At the MS2 level, S1 Sn1 Te7 Zr3 (space group P3m1) shows an electronic density of states near the Fermi level (within about 0.4 eV) of 0.296 states/eV per atom. At the SevenNet-0 (machine-learned potential) level, Nb1 Pt1 Ti2 (space group Fm-3m) shows a volume of 16.3 Å^3/atom. At the HSE level, Al4 As4 S1 Zn1 (space group R3m) (under biaxial strain of +0.8% in the (0001) plane) shows a theoretical E_gap of 2.19 eV. At the GGA-PBEsol level, Cu1 Pd1 Sc1 Y1 (space group Amm2) shows a ρ(300 K) of 28.3 μΩ-cm. According to r2SCAN-L, TaMoW6 (space group Cmmm) (remark: doubtful: it includes the strain energy of another functional's geometry) has a formation energy per atom of -0.05 eV atom⁻¹. According to PET-MAD-S 1.6 (machine-learned potential), Al1 Ga3 In2 Sb6 (space group Pmm2) has a bulk modulus of 46 GPa. According to GGA-PBEsol, LiTlCl2 (space group Cmcm) (on the lattice of LiTlBr2) (remark: without LO-TO splitting) has a highest Γ-point phonon frequency of 309 cm^-1. According to GGA-PBEsol, calcium magnesium nitride (space group P-3m1) ([0001] axis strained uniaxially by -2.25%) has a strain energy Es of 3.254 meV atom⁻¹ and a longitudinal stress in uniaxial tension (+) or compression (−) of -3.515 GPa. At the r2SCAN+rVV10 level, S5 Sr6 Te1 (space group C2/m) shows a volume of 28.8 Å^3/atom. According to GGA-PBEsol, Ba1 La1 Pd2 (space group P4/mmm) has a lowest optical phonon frequency at Γ (imaginary shown as negative) of 43.62 cm^-1, an ab-plane electron-phonon resistivity at room temperature of 25.39 μΩ-cm, a phonon resistivity ρph parallel to c at room temperature of 41.67 μΩ-cm, an e-ph coupling constant of 0.431 and a 300 K electron mean free path of 6.254 nm. At the BEEF-vdW level, Ba2Y2O5 (space group C2/m) (-4.5% uniaxial strain along [100]) shows a theoretical minimum vertical band gap of 3.011 eV. According to GGA-PBEsol, Al1 In1 S1 Se5 Zn3 (space group R3) has a C33 of 103.7 GPa, a C44 of 21.36 GPa, a highest Gamma-point phonon wavenumber of the calculated cell of 354.8 cm^-1, a Zn3InAlSe6–Zn3InAlS6 mixing energy (R3 endmembers as reference) of 3.218 meV atom⁻¹, a νH of 0.279 and a longitudinal sound velocity vl (polycrystalline) of 3.979 km/s.